W (Im-3m), interstitial He at the 1/2⟨111⟩ edge dislocation, Burgers vector 1/2⟨111⟩, line along ⟨112⟩, glide plane (110), one defect per 7.7 Å of line | DFT-PBEsol | shortest interatomic distance to He in the bulk crystal: 1.88 Å | net charge on the helium atom from Löwdin population analysis, in the bulk: 0.25 e
gaseous CH3CHNC(N(CH3)2)NCH(CH3)2 | ωB97M-V//ωB97X-D3(BJ) (remark: not checked against measurements) | adiabatic ionization potential: 7.31 eV
a-InGaZnO (In:Ga:Zn = 3:1:1), In atom (neighbours O at 2.05, 2.12, 2.18 and 2.19 Å; H at 1.72 Å; nearest metal In at 3.02 Å; 1.72 Å from the defect) at an O vacancy holding one H (charge 0; as H on metal; the missing O was bonded to 3 In and 1 Ga; nearest metals Ga at 1.6 Å, In at 2.3 Å, In at 2.5 Å, In at 3.6 Å and Ga at 3.8 Å) | LAK on r2SCAN geometries (remark: a learned potential made the glass; it may ionize in a larger cell; this form is never the stable one in HSE06) | local s spin magnetization inside the PAW sphere: -0.006 electrons | p-electron spin moment of the atom within its PAW sphere: 0.000 electrons | d component of the site-projected spin magnetisation (PAW sphere): 0.008 electrons
the reaction COOH* → CO* + OH* on Si-terminated NbSi2(10-12) | RPBE//rev-vdW-DF2 (remark: not checked against measurements) | reaction energy for separately adsorbed reactants and products: -1.22 eV